zincblende ZnTe, Zn-site Sn, charge state 0, off-center Sn resembling a vacancy-interstitial pair, defect density 1e20 cm⁻³ by HSE06 (partly with r2SCAN force constants) + T-matrix and Boltzmann transport (remark: the same calculation in r2SCAN missed its lab check) → reduction in lattice thermal conductivity at room temperature 55 %, defect-induced thermal resistivity at room temperature 69 m K/kW